Simulation summary

clean Ge(100)-p(2×2) buckled-dimer surface after addition of 12.5 F atoms per nm², recoil ejection of GeF from the surface, kick along the outward normal to the group GeF as a whole, which has 2 Ge-Ge and 2 Ge-F bonds to the surface and whose Ge lies 1.73 Å below the highest atom, 1.28 nm² cell at 0 K, one trajectory after a recoil of 5.754 eV; r2SCAN molecular dynamics; out-of-plane translational kinetic energy of the GeF group at time 15.71 fs 4.76 eV; out-of-plane translational kinetic energy of the GeF group at time 33.33 fs 3.20 eV; out-of-plane translational kinetic energy of the GeF group at time 52.95 fs 2.77 eV; out-of-plane translational kinetic energy of the GeF group at time 75.83 fs 2.46 eV; out-of-plane translational kinetic energy of the GeF group at time 98.71 fs 2.10 eV; out-of-plane translational kinetic energy of the GeF group at time 121.6 fs 1.78 eV
gas-phase dissociative ionization e⁻ + RhCp(vtms)(CO) → RhCp(vtms)⁺ + CO + 2 e⁻, vtms: vinyltrimethylsilane; B2GP-PLYP-D3(BJ)//ωB97X-D3(BJ) (remark: not checked against measurements); thermodynamic energy threshold E_thr at 0 K 8.30 eV
H_i near the a-SiO2/1L-MoS2 interface, 5.1 Å into the amorphous SiO2 from interface 2, bonded to 1 O at charge +1, bonded to 1 Si at charge -1, Fermi level at the VBM of monolayer MoS2, against H2 molecules; HISS (remark: one site in one model; not checked against measurements); E_f (q = 0) 2.33 eV
Ru(0001), with a full layer of H in fcc hollows, surface Ru atom (bonded to 3 H and 9 Ru, and to Al of the adsorbate; 0.1 Å above the adsorbate-free surface's top heavy atom; one of 2 alike) beside intact adsorbed AlHMe2, coverage 0.99 per nm²; r2SCAN on r2SCAN+rVV10 geometries (remark: a bond of the surface opens); initial-state Bader charge of Ru (no core hole) -0.09 e; QTAIM charge of Ru in the presence of the core hole, including the hole's charge -0.37 e; range (max − min) of Ru 3d5/2 shifts over like atoms in the initial-state approximation 0.21 eV
polar orthorhombic (Pca21) Hf0.5Zr0.5O2 with La on 3.12% of the cation sites and H on 1.56% of the anion sites, stress-free, one quasi-random Zr16Hf15LaO63H cell, uniform polarization reversal with the polar and spacer layers swapping roles; r2SCAN+rVV10 (remark: not checked against measurements; another path to the same state is lower); ΔEsw (switching barrier) 94.6 meV per formula unit
bare Si(100)-p(2×2) surface with asymmetric dimers, one impact of a neutral 50 eV Kr atom, incident along the normal, on a line that passes 1.79 Å from Si at the top and 0.84 Å from Si 1.4 Å below the top, slab at 0 K; r2SCAN molecular dynamics (remark: one trajectory, not a mean); max. Kr depth relative to the highest host atom (positive below, negative above) 4.65 angstrom; nearest approach of the impinging particle to any silicon atom 1.74 angstrom; energy of the most energetic Si recoil in the target 10.05 eV
reactant complex for gas-phase abstraction from Ga(C2H5)3 by atomic chlorine to give Ga(CH3CH)(C2H5)2 and HCl, doublet; r2SCAN-D4//ωB97X-D3(BJ) (remark: not checked against measurements); enthalpy at 298 K with respect to the infinitely separated reactants -233.7 kJ mol⁻¹
Mn substituting for Ti at the coincidence interface of C54 TiSi2(001) with Si-terminated 3C-SiC(111), one solute atom per 0.59 nm², matched at 3:7 surface cells, rotated by 10.7°, SiC strained by 1.6% and 1%, with a the shortest axis and c the longest; r²SCAN (remark: not checked against measurements; an idealized interface, with no sites tried inside the SiC); min E_seg vs. substitutional solute in bulk TiSi2 (E_seg < 0: segregation favored) -0.76 eV
isolated system of one neutral lanthanum atom and one neutral lead atom, lowest electronic state found, positive if the Pb end is positive; scalar-relativistic r2SCAN; permanent dipole moment (PDM) at R = 1.5 Å -6.44 D; permanent dipole moment (PDM) at R = 1.6 Å -6.15 D; permanent dipole moment (PDM) at R = 1.8 Å -3.76 D; permanent dipole moment (PDM) at R = 2 Å -2.13 D; permanent dipole moment (PDM) at R = 2.2 Å -3.17 D; permanent dipole moment (PDM) at R = 2.4 Å -4.58 D
substitutionally S-doped Σ9 (221)[1-10] symmetric tilt boundary in fcc Cu, one S atom per 0.39 nm² of boundary, pulled along its normal at 0 K with the lateral lattice held, 80-site bicrystal 5.1 Å across at its narrowest with boundaries 12 Å apart; RPBE (remark: not checked against measurements); last normal stress before it first gives way 8.6 GPa
α-cristobalite SiO2(101) with 4.9 single silanols per nm², band of the bend of OH bonded to Hf and O (mixed with the torsion of OH bonded to Si; bend of OH bonded to Hf and Si; the lower in wavenumber of 2 such; 2 modes per cell) at the reacting site after the step O-HfCl3* + H2O2 → O-HfCl2(OOH)* + HCl (earlier: HfCl4 binds at O-H and loses Cl as HCl), 1.6 nm² cell; r2SCAN+rVV10 (remark: such values missed their lab check in r2SCAN+rVV10; the product may have lower forms; less sure, as it couples to atoms that were held); mean harmonic wavenumber weighted by IR intensity 630 1/cm; ν̃_harm with H replaced by ²H 472 1/cm
the intermediate in the aqueous cleavage of the Si-C bond of Si(OH)3-CH3 (a cluster model of a low-k organosilicate) by OH⁻, 2 further explicit waters, etchant at 1 mol/L, associative path; at this point: adduct; B3LYP-D4/C-PCM; length of the Si–C bond to the leaving group 1.887 angstrom
H_i in a-In-Sn-Zn-O (In:Sn:Zn = 4:1:1), 150-atom sample no. 1, Fermi level at the conduction band minimum, against ½H2; HSE06 (relaxed in HSE06) (remark: a learned potential made the glass; not checked against measurements; includes a lasting rearrangement of the glass); energy of formation at the most favourable site as a hydroxyl group with two neighbouring trapped electrons (charge -1) 0.21 eV
amorphous Ga-Zn oxide (Ga:Zn = 5:1), Ga atom (bonded to 4 O; 3.29 Å from the defect) at interstitial H (charge -1; as a hydroxyl; nearest metals Ga at 2.4 Å, Ga at 2.5 Å, Ga at 2.8 Å, Ga at 3.0 Å and Ga at 3.2 Å); LAK on r2SCAN geometries (remark: such values missed their lab check; a learned potential made the glass; metals trap two of the electrons; includes a lasting rearrangement of the glass); ⁷¹Ga C_Q 21.2 MHz
the gas-phase dissociation MnCp(CO)(PF3)⁻ → Mn(CO)(PF3)⁻ + Cp; ωB97M-V//ωB97X-D3(BJ) (remark: not checked against measurements; the double hybrid and the other functionals disagree; spin-contaminated); dissociation energy at 0 K 4.20 eV
Al(CH2CHCH2)(C2H5)* on Al-terminated Ni2Al3(10-11); rev-vdW-DF2; shortest Al(adsorbate)–Al(surface) bond length 2.58 angstrom; shortest C-Al distance (adsorbate C, surface Al) 2.05 angstrom; max. Al-C bond length (adsorbate) 2.38 angstrom; longest intra-adsorbate C-C bond length 1.55 angstrom
Hf0.5Zr0.5O2:Ba (Pca2₁, 3.12% cation-site substitution, 1.56% of O sites vacant for charge balance), clamped to the polar phase's (001) plane at -3% biaxial strain, in its own lowest orientation, one quasi-random Zr16Hf15BaO63 cell; PBEsol (remark: not checked against measurements); energy relative to the polar orthorhombic Pca2_1 film -58.4 meV per formula unit
In-Ga-Zn oxide (amorphous, 2:1:2 metal atomic ratio), Zn atom (bonded to 3 O; to 4 O without the defect; 2.48 Å from the defect) at an O vacancy holding one H (charge +1; as H on metal; the missing O was bonded to 1 In and 3 Zn; nearest metals Zn at 1.9 Å, Zn at 2.3 Å, Zn at 2.5 Å, In at 2.8 Å and Zn at 3.8 Å); LAK on r2SCAN geometries (remark: such values missed their lab check; a learned potential made the glass); C_Q (e²qQ/h) of ⁶⁷Zn 55.8 MHz
a shorted capacitor of wurtzite Al0.75Y0.25N (0001) between C-ended TaC(111) electrodes, 8 cation planes thick, ordered alloy with zigzag chains of the rarer cation, rock-salt TaC strained to fit the film, abrupt single-domain model; r2SCAN+rVV10 (remark: not checked against measurements; the electrode is strained by up to 6.2%); electric field across the film thickness (negative when opposing the polarisation) 5.1 MV/cm
tetragonal SrTiO3 (I4/mcm), Mo on Ti's site, charge -1, spin 3/2, about C4h symmetry, nucleus: Ti with 6 O at 1.88 to 1.99 Å, 3.9 Å from the atom with the most spin, mean of 6 alike; r2SCAN on HSE06 geometries (remark: some of the distortion may be the host's own); atomic spin population (Voronoi partitioning) 0.101 electrons
bare monoclinic HfO2(-111), surface Hf atom (bonded to 5 O, and to I of the adsorbate; 0.8 Å below the adsorbate-free surface's top heavy atom) beside reacted TiI4 (split into I3Ti (on Hf and O) and I (on Hf)), coverage 0.76 per nm²; PBEsol ΔSCF on r2SCAN+rVV10 geometries (remark: its lab check passed, but had no case like this; other products may be lower; less sure for a transition metal in a compound); ΔBE(Hf 4f7/2) vs. the substrate peak -0.15 eV
In-Ga-Zn oxide (amorphous, 3:2:1 metal atomic ratio), O atom (neighbours Ga at 1.88 Å (which has 3 O), Zn at 1.93 Å (4 O), Zn at 1.95 Å (4 O), In at 2.29 Å (6 O); 2.81 Å from the defect) at an O vacancy holding two H (charge 0; as two H on metals; the missing O was bonded to 1 In and 2 Ga; nearest metals Ga at 2.1 Å, In at 2.1 Å, Ga at 2.4 Å, Ga at 3.2 Å and In at 3.7 Å); HSE06 on r2SCAN geometries (remark: such values missed their lab check; a learned potential made the glass); C_Q (e²qQ/h) of ¹⁷O -1.27 MHz; asymmetry ηQ of the quadrupole coupling tensor 0.40
clean GaP(110), reaction Sb(CH3)3(g) → Sb(CH3)2* + CH3* (dissociative adsorption; Sb(CH3)2 goes to the P atom and CH3 to the Ga atom) at two bonded surface atoms (bare Ga and bare P), 1.25 nm² cell; transition-state theory on r2SCAN+rVV10 (remark: this method missed its lab check on barriers; a higher saddle may lie on the way); log10 of the gas-surface reaction rate per available site (s⁻¹) at a reactant partial pressure of 1 Torr and 400 °C -3.6; log10 of the gas-surface reaction rate per available site (s⁻¹) at a reactant partial pressure of 1 Torr and 550 °C -2.7; log10 of the gas-surface reaction rate per available site (s⁻¹) at a reactant partial pressure of 1 Torr and 700 °C -2.1; log10 surface reaction rate constant (s⁻¹, from the adsorbed state, 400 °C) -0.9; log10 surface reaction rate constant (s⁻¹, from the adsorbed state, 550 °C) 1.5; log10 surface reaction rate constant (s⁻¹, from the adsorbed state, 700 °C) 3.2
c-boron nitride, interstitial W, neutral; PBEsol (partly with r2SCAN force constants) + T-matrix and Boltzmann transport (remark: the same calculation in r2SCAN missed its lab check; rough, as it's largely extrapolated to long waves; from a small supercell, whose images affect the defect strongly); kL (300 K, defect conc. 1e21 cm⁻³) 35.4 W m-1 K-1
clean Mo(110), one impact of a neutral 25 eV Xe atom, incident along the normal, aimed at a point 0.1 Å from the highest Mo atom, on a line that passes 0.10 Å from Mo at the top and 1.47 Å from Mo 2.1 Å below the top, slab at 0 K, at the moment of the greatest force on the projectile; RPBE on r2SCAN geometries (remark: not checked against measurements; one trajectory, not a mean); P.E. w.r.t. the resting slab and a non-interacting projectile 12.59 eV
wurtzite-type AlN with zinc substituted on 16.7% and silicon on 16.7% of the cation sites, (0001) film at -2% biaxial strain, one quasi-random Al32Zn8Si8N48 cell, uniform polarization reversal through the layered hexagonal structure; HSE06 on r2SCAN+rVV10 geometries; theoretical band gap (at the transition state) 3.5 eV
rhombohedral YOF (R-3m), Bi on Y's site; DD-RSH-CAM; shortest Bi–O bond length, q = +2 1.98 angstrom; Bi dopant offset from the lattice site at q = +2 0.15 angstrom; shortest Bi–O bond length, q = +1 2.12 angstrom; Bi dopant offset from the lattice site at q = +1 0.19 angstrom; shortest Bi–O bond length, q = 0 2.14 angstrom; Bi dopant offset from the lattice site at q = 0 0.11 angstrom
hydroxylated rutile SnO2(110) with 4.7 terminal and 4.7 bridging OH per nm², N atom (in C4H12N2Sn; bonded to 2 C and Sn) of the adsorbed product of the step O-H* + O-Sn(NMe2)3* → (O)2Sn(NMe2)2* + HNMe2 (earlier: Sn(NMe2)4 binds at O-H and loses NMe2 as HNMe2), coverage 0.78 per nm²; PBEsol ΔSCF on r2SCAN+rVV10 geometries (remark: not checked against measurements; the product may have lower forms); N 1s CLS w.r.t. N coordinated to 2 C and 1 Sn in a free Sn(NMe2)4 molecule 0.21 eV
amorphous Si3N4 with 4.3 × 10¹⁴ F/cm² and 4.3 × 10¹⁴ NH/cm², etch step (*N)2(*NH)SiF + HF(g) + HF(g) → (*N)(*NH)SiF2 + *NH + HF(g) (HF breaking the Si-N back bond (to *N), with a second HF as the proton's relay), at the Si that starts bonded to F at 1.59, N at 1.69, N at 1.80 and N at 1.84 Å, whose 1.80 Å bond breaks, 1.16 nm² cell; r2SCAN+rVV10 (remark: a ligand bridges two atoms, which the equation doesn't show; its edge-sharing tetrahedra may be unusually reactive; one patch of a glass that a learned potential made; one site of one small amorphous model; the surface is metastable, as it has a lower form); bond length d_Si–F in the product for the bond formed in the reaction 1.64 angstrom; bond length d_N–H in the product for the bond formed in the reaction 1.02 angstrom
near-interfacial aluminum vacancy in the Al2O3/Al0.25Ga0.75N(0001) system, 4.1 Å into the Al0.25Ga0.75N from interface 2, the N face, (000-1), of Al0.25Ga0.75N against Al2O3, at a site bonded to 4 N; TASK (remark: one site in one model; a broken-symmetry spin state; the same calculation in HSE06 missed its lab check); effective electron correlation energy, U_eff, of the defect in charge state 0 0.76 eV
α-aluminium oxide, Mo on the Al site, charge +2, spin 1/2, about C1 symmetry, nucleus: O with 3 Al at 1.89 to 2.07 Å and 1 Mo at 2.02 Å, 2.02 Å from the atom with the most spin; PBEsol on HSE06 geometries; ¹⁷O A_iso -2.63 MHz; anisotropic ¹⁷O hyperfine coupling constant b (A∥ = a + 2b) -6.63 MHz; eQV_zz/h at the ¹⁷O nucleus 2.88 MHz; atomic spin population (Voronoi partitioning) 0.047 electrons
Ti5Si3 (pentatitanium trisilicide) (No. 193), diffusion of interstitial He; RPBE on rescaled r2SCAN geometries (remark: not checked against measurements); Em (3D diffusion, without ZPE) 2.28 eV; activation energy for three-dimensional migration including r2SCAN zero-point energy 2.30 eV